First-principles data

HSE06 predicts that BiSn$_2$Ba$_5$ [No. 69] has a density of states within about 0.4 eV of the Fermi level of 0.372 states/eV per atom.

PBEsol predicts that Mn4NiPd3 [I4/mmm] (remark: not the ground state) has a density of states within about 0.4 eV of the Fermi level of 0.603 states/eV per atom, a spin polarisation near the Fermi level of -40.72 %, a largest spin moment on one atom of 3.746 μB, a magnetocrystalline anisotropy (positive for an easy axis) of 0.004 meV/atom, a magnetocrystalline anisotropy per volume (positive for an easy axis) of 0.043 MJ/m³ and an orbital moment of the most magnetic element of 0.010 μB.

r2SCAN+D3(BJ) gives ZrSnS$_2$Se$_2$ [No. 2] a density of states within about 0.4 eV of the Fermi level of 0.146 states/eV per atom.

HSE06 gives a neutral Mg$_{\mathrm{Al}}$ center (site 2 of 3) in Al$_9$Mg$_5$ [No. 166] (56-atom host supercell) a density of states within about 0.4 eV of the Fermi level of 0.366 states/eV per atom.

HSE06 predicts that a neutral V$_{\mathrm{Al}}$ center in Al$_2$GdSi$_2$ [No. 164] (30-atom host supercell) has a density of states within about 0.4 eV of the Fermi level of 0.199 states/eV per atom, a spin polarisation near the Fermi level of 14.92 %, a net spin moment of the cell of 42.83 μB and a largest spin moment on one atom of 7.108 μB.

r2SCAN predicts that a N$_{\mathrm{O}}$ center (next to 1 Ti) in Ti$_2$Sr$_3$O$_6$ [No. 139] (8.33% N-doped) has a density of states within about 0.4 eV of the Fermi level of 0.307 states/eV per atom.

r2SCAN gives a Nb$_{\mathrm{Cd}}$ center in cadmium selenide (CdSe) [No. 225] (1 in every 16 substituted) a density of states within about 0.4 eV of the Fermi level of 0.291 states/eV per atom.

HISS predicts that a neutral Ge vacancy (site 3 of 5) in Ba7Al4Ge9 [Fmm2] (40-atom cell) has a density of states within about 0.4 eV of the Fermi level of 0.258 states/eV per atom.

r2SCAN predicts that a Na$_{\mathrm{Cr}}$ center in C15 Cr$_2$Nb [No. 227] (1 in every 16 substituted) has a density of states within about 0.4 eV of the Fermi level of 0.828 states/eV per atom.

SOGGA gives a neutral O vacancy (next to 2 Ti) in Sr3TaTi2O9 [P-3m1] (30-atom cell) a density of states within about 0.4 eV of the Fermi level of 0.309 states/eV per atom.

optPBE-vdW gives NiTi$_3$Zr$_3$Sb$_2$ [No. 157] a density of states within about 0.4 eV of the Fermi level of 1.038 states/eV per atom.

LDA predicts that Ru$_2$Si [No. 62] has a density of states within about 0.4 eV of the Fermi level of 0.805 states/eV per atom.

r2SCAN+rVV10 gives a Ba$_{\mathrm{Sr}}$ center in Au$_2$Pd$_3$Sr [No. 191] (1 in every 6 substituted) a density of states within about 0.4 eV of the Fermi level of 0.531 states/eV per atom.

HSE12s predicts that a neutral V$_{\mathrm{Si}}$ center (next to 2 Hf, 2 Si and 5 Ti) in ordered Hf$_{0.25}$Ti$_{0.75}$Si [No. 26] (32-atom host supercell) has a density of states within about 0.4 eV of the Fermi level of 0.413 states/eV per atom.

r2SCAN predicts that Nb$_3$Te$_4$ [No. 176] has a density of states within about 0.4 eV of the Fermi level of 0.409 states/eV per atom.

LDA gives RhZrMg$_2$ [No. 216] a density of states within about 0.4 eV of the Fermi level of 0.860 states/eV per atom.